Simulation summary

With hybrid DFT (HSE06), we obtain for polar orthorhombic (Pca21) Hf0.5Zr0.5O2 with Al on 3.12% of the cation sites and Ta on 3.12% of the cation sites (stress-free, one quasi-random Hf15Zr15AlTaO64 cell, single domain, axis 1 the long one and 3 along the polarization as counted from fluorite) (remark: not checked against measurements) an elastic modulus C44 of 90 GPa, an elastic modulus C55 of 79 GPa and an elastic modulus C66 of 121 GPa.
With LAK on r²SCAN geometries, we obtain for an O atom (bonded to 2 In and 1 Ga; 3.59 Å from the defect) at an O vacancy (charge 0; the missing O was bonded to 4 In; nearest metals In at 1.9 Å, In at 2.2 Å, In at 2.6 Å, In at 2.7 Å and Zn at 3.2 Å) in amorphous indium gallium zinc oxide with an atomic ratio of In:Ga:Zn = 2:1:1 (remark: such values missed their lab check; a learned potential made the glass) a ¹⁷O quadrupolar coupling constant C_Q of 5.37 MHz.
With hybrid DFT (HSE06), we obtain for a near-interface O vacancy with 2 N substituting for 2 adjacent O in model 2 of a-SiO2 on a-InGaZnO4 (within non-crystalline InGaZnO4, 1.2 Å from interface no. 1) (remark: one site in one model; includes a wider rearrangement of the stack; this method missed its lab check) a (+1/0) charge transition level above the VBM of amorphous InGaZnO4 of 1.29 eV.
Calculations on *CHCCHCCHCHO + *O → *CHCCHCCHCO + *OH on Ru(0001) with r²SCAN+rVV10//rev-vdW-DF2 (remark: the same calculation in rev-vdW-DF2 missed its lab check) yield an energy barrier measured from the isolated adsorbed reactants of 1.74 eV.
Calculations on the gas-phase dissociative ionization e⁻ + TaCpCl4 → TaCpCl3 + Cl⁺ + 2 e⁻ with B2GP-PLYP-D3(BJ)//ωB97X-D3(BJ) (remark: not checked against measurements) yield a thermochemical threshold at 0 K of 16.34 eV.
Calculations on a Ga atom (bonded to 4 O at 1.82 to 1.87 Å) in amorphous phase of InGaZnO4 (3 K/ps quench) (quenched sample no. 5, free of defects) with LAK on r²SCAN geometries (remark: such values missed their lab check; a learned potential made the glass) yield a NQCC C_Q for Ga-71 of -10.0 MHz.
Calculations on a slab of GaN(0001) passivated with OH on ¾ of its uppermost Ga atoms and H2O on the remaining ¼, at an added HF coverage of 1.0 per nm² (1.05 nm² slab cell) with HSE06//r²SCAN+rVV10 (remark: the polar slab has an unscreened field; the starting surface has a lower form) yield a HOMO level of the slab's upper half relative to vacuum of -7.25 eV and a CBM of the slab's upper half vs. vacuum of -3.04 eV.
Calculations on the He–Pt pair (neutral atoms, isolated) (lowest state found, a positive value means Pt is the positive end of the dipole) with scalar-relativistic r²SCAN yield a net electric dipole at a pair distance of 0.35 Å of 0.87 D, a net electric dipole at a pair distance of 0.4 Å of 1.00 D, a net electric dipole at a pair distance of 0.45 Å of 1.10 D, a net electric dipole at a pair distance of 0.5 Å of 1.18 D, a net electric dipole at a pair distance of 0.6 Å of 1.27 D and a net electric dipole at a pair distance of 0.7 Å of 1.26 D.
Calculations on B in place of one Cu atom 1.2 Å below the Cu(110) surface (B relaxes off the site) with RPBE on rescaled rev-vdW-DF2 geometries (remark: the same calculation in rev-vdW-DF2 missed its lab check on pure metals; a whole plane shifted sideways, so it may depend on the slab's size; reference state: a whole plane shifted sideways, so it may depend on the slab's size) yield a solute segregation energy (zero at the corresponding site 3.7 Å deep, negative where this site is more stable) of -0.45 eV.
Calculations on gaseous ZnEt2(OH2) (name: aquadiethylzinc) with ωB97M-V//ωB97X-D3(BJ) yield a C 2p character of the orbital vacated on vertical ionization of 79 %, a H 1s character of the orbital vacated on vertical ionization of 10 %, a C 2s character of the orbital vacated on vertical ionization of 6 %, a residual weight of the vertically ionized orbital after projecting out the occupied free-atom shells of 5 % and a hole-orbital RMS radius (vertical ionisation) of 2.3 Å.
Calculations on the equilibrium [VCl5(H2O)](aq) + Cl⁻(aq) ⇌ [VCl6]⁻(aq) + H2O with r²SCAN-D4/SMD//B3LYP-D4 with 12 explicit outer waters (remark: the same calculation in ωB97M-V/SMD missed its lab check; the method's mean absolute error on like measurements is 1.9 log units; a species often fell apart among outer waters) yield a common logarithm of the equilibrium binding constant at 25 °C of -5.5.
With HSE06 (relaxed in HSE06), we obtain for an O vacancy in amorphous In-Ga-Zn oxide (In:Ga:Zn = 5:1:3) (168-atom sample no. 1, Fermi level at the conduction band minimum, against ½O2) (remark: a learned potential made the glass; not checked against measurements; a lower path may be missing) a formation energy of the most stable site plus percolation barrier for migration, charge +2 of 2.70 eV.
Calculations on indium interstitial in hydrogenated silicon nitride glass (SiN:H), 20 at.% hydrogen (Fermi level at the middle of the band gap) with r²SCAN+rVV10 on r²SCAN geometries (remark: not checked against measurements; the glass is a bond-switching model; the guest binds to a flaw of the glass in some cells) yield an equilibrium charge state of 1 e.
Calculations on a single Lu adatom on the Si-terminated surface of the CrB-type LuSi(110) slab (ideal surface with the energetically preferred termination) with RPBE (remark: the same calculation in r2SCAN missed its lab check on pure metals' adatoms; uses lower magnetic states in which it wasn't relaxed) yield a migration barrier along [001] of 1.03 eV, an E_f + E_m, diffusion ∥ [001], stoichiometric, 300 °C of 1.32 eV, a diffusion barrier E_m perpendicular to [001] of 1.32 eV and a sum of formation and migration energies for diffusion across [001], stoichiometric composition at 300 °C of 1.61 eV.
Calculations on gaseous [ZnF2]2 with PBE0-D3(BJ) yield a μ of 0.00 D, an ε_HOMO of -10.31 eV, a calculated ΔE_HOMO-LUMO of 7.85 eV, a vibrational zero-point energy of 22.8 kJ/mol, a S°(298 K) of 375 J/(mol K) and a wavenumber of the strongest IR-active mode in the harmonic approximation of 682 cm-1.
Calculations on an O atom (neighbours Ga at 1.85 Å (which has 4 O), In at 2.08 Å (5 O), In at 2.19 Å (4 O); 3.57 Å from the defect) at an O vacancy (charge 0; the missing O was bonded to 1 In, 1 Ga and 2 Zn; nearest metals Zn at 1.6 Å, In at 1.9 Å, Zn at 2.3 Å, Ga at 2.5 Å and Zn at 3.2 Å) in amorphous indium gallium zinc oxide with an atomic ratio of In:Ga:Zn = 1:1:2 with LAK ΔSCF on r²SCAN geometries (remark: not checked against measurements; a learned potential made the glass; it may ionize in a larger cell; includes a lasting rearrangement of the glass) yield an O 1s core-level shift (CLS) from the mean O binding energy in the pristine film of -0.22 eV.
With ωB97M-V/SMD//B3LYP-D4, we obtain for the breaking of the Si-N bond by F⁻(aq) in silicon nitride modeled as the cluster SiF3-NH2 (explicit solvation by 3 further H2O, 1 mol dm⁻³ etchant, by an associative mechanism) (remark: this method missed its lab check) a ΔE_el(separated reactants → reactant complex) of -26.7 kJ/mol, an electronic energy of INT1 (adduct) relative to the isolated reactants of -99.6 kJ/mol, an electronic energy of TS2 (Si–O bond formation) relative to separated reactants of -68.0 kJ/mol, an electronic energy of the second reaction intermediate (adduct) measured from the reactants at infinite separation of -75.0 kJ/mol, a TS3 electronic energy relative to the sum of the isolated reactant energies (2-fold H transfer) of -71.0 kJ/mol and a ΔE_elec of the adduct intermediate Int3 vs. separated reactants of -161.4 kJ/mol.
Calculations on the reaction O-H* + O-AlEt2* → (O)2AlEt* + C2H6 (later ligand exchange; following O-H* + AlEt3 → O-AlEt2* + C2H6; the grafted Al is bonded to one O and one OH of the surface) on hydroxylated α-Al2O3(0001), with 15.3 bridging OH per nm² (1.37 nm² cell) with RPBE//r²SCAN+rVV10 (remark: not checked against measurements) yield a reaction energy including product desorption of -1.76 eV, a reaction energy ΔE before by-product desorption, products adsorbed of -1.57 eV and a product desorption energy of -0.19 eV.
With harmonic transition-state theory on optB88-vdW//rev-vdW-DF2, we obtain for splitting of chemisorbed SiBr2I2 into adsorbed SiBrI2 and a bromine adatom on Si-terminated MoSi2(112) with the tetragonal structure (remark: the same calculation in rev-vdW-DF2 missed its lab check on barriers; the barrier may be far too high, as the path may not begin at the reactant's lowest pose; the saddle is mainly another motion than the bond's breaking) a log10 of the reverse rate constant in s⁻¹ at 300 °C, per site at unit coverages of -3.4 and a log10 of the probability of reaction per surface impingement from the gas at 300 °C of -0.1.
Calculations on Al vacancy diffusion along the Σ3(111)[1-10] symmetric tilt grain boundary in CsCl-type RuAl with RPBE (remark: not checked against measurements; not relaxed in its magnetic state) yield a defect segregation energy with respect to bulk RuAl (negative = bound) of -1.15 eV.
Calculations on an O vacancy with added NH near the interface of amorphous HfO2 on amorphous In2O3 (6.5 Å into the amorphous In2O3 from interface 1) with hybrid DFT (HSE06) (remark: one site in one model; a lower structure may be missing; the passivant doesn't stay bonded at the defect; not checked against measurements) yield an E_pass (N2 and H2 molecular references, < 0 if exothermic) at E_F = E_midgap of amorphous In2O3 of 0.88 eV and a passivation energy, NH3 in and H2 out, exothermic < 0, Fermi level at amorphous In2O3 mid-gap of 1.99 eV.
With one-shot HSE06 on r²SCAN+rVV10 orbitals and geometries, we obtain for a free-standing (101) film of 3 cation layers cut from tetragonal (P42/nmc) ZrO2 (indexed on a 3.6 × 3.6 × 5.2 Å cell, with 4 × (O replaced by 2 F) on each face per 45 Å² cell) (remark: not checked against measurements; it may have no barrier to the lower form; only metastable; the k-mesh can miss a band edge) a two-surface average ionization energy (IE) of 11.04 eV, an EA (average of both surfaces) of 4.89 eV and a calculated bandgap (counting any surface states) of 6.1 eV.
Calculations on beta1-AlCu3 [Fm-3m, cubic] ((110) surface orientation, in-plane transport direction orthogonal to [1-10], no grain boundaries, purely diffuse surface scattering) with r²SCAN + a Boltzmann size-effect model (remark: not checked against measurements; its bulk resistivity comes from a calculation that missed its lab check; the phonons aren't converged; the lattice has imaginary phonons at 295 K in one or more functionals) yield a film resistivity ρ at t = 5 nm, T = 295 K of 8.54 μΩ cm, a film resistivity ρ at t = 10 nm, T = 295 K of 6.74 μΩ cm and a film resistivity ρ at t = 20 nm, T = 295 K of 5.62 μΩ cm.
Calculations on interstitial Ru in diamond cubic Si [Fd-3m] (charge -1, spin 1/2, about D2d symmetry, nucleus: Si with 4 Si at 2.31 to 2.35 Å, 4.75 Å from the atom with the most spin, mean of 4 alike) with DD-PBE0 on HSE06 geometries yield a spin-up minus spin-down electron count in the atom's Voronoi cell of 0.002 electrons.
With r²SCAN+rVV10, we obtain for the pristine monoclinic HfO2(-111) slab after swapping 0.8 O atoms per nm² for 2 F atoms each (1.31 nm² slab cell) a vacuum-level shift ΔE_vac from the unmodified surface, with the slab-interior potential as reference of 0.05 eV.
Calculations on the (7 -1 1)-oriented surface of iridium [Fm-3m, cubic] (miscut from (100), without reconstruction) with r²SCAN+rVV10 on rescaled PBEsol geometries (remark: not checked against measurements) yield an E_surf of 3.6 J m-2.
Calculations on Y-doped wurtzite AlN with Y on 33.3% of cation sites ((0001) film, biaxial strain ε = +2%, one Al32Y16N48 quasirandom cell, no domain walls) with DFT (r2SCAN) (remark: not checked against measurements) yield an elastic modulus C11 of 240 GPa, an elastic modulus C12 of 117 GPa, an elastic modulus C13 of 112 GPa, an elastic modulus C33 of 208 GPa and an elastic modulus C44 of 89 GPa.
Calculations on a germanium-site vacancy complexed with fluorine in an interstitial position in zinc-blende SiGe [F-43m, cubic] (an ordered alloy, charge -1, spin 1, about Cs symmetry, nucleus: Si with 4 Ge at 2.40 to 2.42 Å, 2.42 Å from the atom with the most spin, mean of 2 alike, the lower in isotropic coupling's size of 2 such) with DD-PBE0 on HSE06 geometries yield a spin-up minus spin-down electron count in the atom's Voronoi cell of 0.053 electrons.
With r²SCAN-D4/SMD//B3LYP-D4, we obtain for the aqueous cleavage of the Si-O bond of SiF3-OSi(OH)3 (a cluster model of SiO2) by water (helped by H2SO4) (3 further explicit waters, etchant at 1 mol/L, its parts already together, associative path) (remark: this method missed its lab check) a ΔG‡(25 °C, largest rise from reactants or any earlier minimum) of 44.7 kJ/mol and a log10 of the reaction rate per bond in 1/s from the Eyring equation at 25 °C with the preassociated etchant complex at 1 M of 5.0.
With PBE0-D3(BJ)//ωB97X-D3(BJ), we obtain for the gas-phase DI channel e⁻ + SeO2Cl2 → 2e⁻ + SeOCl2⁺ + O (remark: not checked against measurements) a thermochemical threshold at 0 K of 12.87 eV.
With r²SCAN+rVV10, we obtain for the reaction SiH2Cl* + H* → SiH2* + HCl(g) (elimination from an adsorbed fragment; the group's Cl leaves with the other site's H, and its Si atom bonds to that site) at two neighbouring top atoms (C-SiH2Cl and C-H) on (000-1) surface of 4H-SiC with H adsorbed on the remaining sites (A_cell = 0.98 nm²) a saddle-point distance R(Cl···H) of the bond formed in the reaction of 1.90 Å, a saddle-point distance R(Si···C) of the bond formed in the reaction of 2.24 Å, a TS bond length of the scissile Si-Cl bond of 2.82 Å and a TS bond length of the scissile C-H bond of 1.17 Å.
With r²SCAN-D4//ωB97X-D3(BJ), we obtain for the gas-phase ion-pair formation e⁻ + NHtBu → NtBu⁺ (rearranged) + H⁻ + e⁻ (parent molecule: tert-butylaminyl radical) (remark: not checked against measurements) a thermochemical threshold at 0 K of 8.80 eV.